Computed values

Formula & Symmetry & System & Theory & Bader charge of the P atom (defect charge +7) [e] \\
\hline
ordered Hf$_{0.5}$Zr$_{0.5}$O$_{2}$ & P$\bar{1}$ & P substitutional on O, ordered alloy, Wyckoff position 2i with 1 Hf, 2 Zr and 1 O neighbors at an average distance of 2.20 Å & DFT (r2SCAN) & 3.90 \\